Simulation summary

adsorbate-free Si(001)-(2x1), band of the scissor of SiH2 bonded to C and Ge (one mode per cell) at the reacting site after the step SiH3CH3(g) → SiH2CH3* + H* (at the two atoms of one dimer (bare Si and bare Ge)), 2.4 nm² cell | r²SCAN+rVV10 (remark: not checked against measurements; the product may have lower forms) | IIR per cell (E ⊥ surface) 3.4 km/mol
(101) surface of α-cristobalite SiO2 with 4.9 Q³ silanols/nm², band of the symmetric C-H stretch of CH3 bonded to Si (3 modes per cell) at the reacting site after the step Hf-O-H* + SiMe3(NMe2) → Hf-O-SiMe3* + HNMe2 (earlier: HfCl4 binds at O-H and loses Cl as HCl, then H2O replaces the grafted group's Cl with OH, releasing HCl (three times)), 1.6 nm² cell | DFT-PBEsol (remark: not checked against measurements; another conformer than in r2SCAN+rVV10; a dipole slope is far from the other methods'; the product may have lower forms; rough, from few k-points) | in-plane IR intensity per cell (x + y) 4.3 km/mol
amorphous InGaZnO4 with 6.9 OH/nm², band of the O-H stretch of weakly hydrogen-bonded OH bonded to two Zn (the lower in wavenumber of 2 such; one mode per cell) at the reacting site before the step O-MoO2Cl* + H2O → O-MoO2(OH)* + HCl (earlier: MoO2Cl2 binds at O-H and loses Cl as HCl), 1.2 nm² cell | rev-vdW-DF2 (remark: not checked against measurements; one small patch, and a learned potential made the glass) | IIR per cell (E ⊥ surface) 6.4 km/mol
uncovered (0001) face of ruthenium, band of the umbrella of CH3 bonded to Pt (the higher in wavenumber of 2 such; one mode per cell) at the reacting site after the step Pt(MeCp)Me3 → C9H15Pt* + H* (Pt(MeCp)Me3 dissociates at a C-H bond of the ring's methyl), 1.0 nm² cell | r²SCAN+rVV10 (remark: not checked against measurements; the product may have lower forms) | IIR per cell (E ⊥ surface) 27 km/mol
β-Si3N4(0001) with 6.0 NH2 and 6.0 NH per nm², band of the bend of NH bonded to two Si (the highest in wavenumber of 3 such; one mode per cell) at the reacting site after the step N-H* + Si(nPr)Cl3 → N-Si(nPr)Cl2* + HCl, 1.5 nm² cell | r²SCAN+rVV10 (remark: not checked against measurements; the product may have lower forms) | IIR per cell (E ⊥ surface) 92 km/mol
hydroxylated α-Al2O3(1-102) surface with 4.1 terminal and 4.1 bridging OH groups per nm², band of the O-H stretch of OH bonded to Al and Hf (the higher in wavenumber of 2 such; one mode per cell) at the reacting site after the step O-H* + HfCl4 → O-HfCl3* + HCl, 1.2 nm² cell | DFT-PBEsol (remark: not checked against measurements; the product may have lower forms; rough, from few k-points) | in-plane IR intensity per cell (x + y) 40 km/mol
bare Ir(111), band of the rock of CH3 bonded to Ir (2 modes per cell) at the reacting site before the step Me* + H* → CH4 (earlier: CH4 dissociates at a bond to H), 1.0 nm² cell | rev-vdW-DF2 (remark: not checked against measurements) | IIR per cell (E ⊥ surface) 0.0 km/mol